First-principles data

crystal; space group; case; functional; result; measured
MnGaAl2; I4/mmm; (112) surface; DFT (r2SCAN); work function 4.26 eV; -
normal spinel magnesium aluminum oxide; -; -; PBE0; static dielectric constant 8.0; static permittivity 8.6 (spinel, ceramic, plasma-sprayed free-standing coating, at 10 kHz)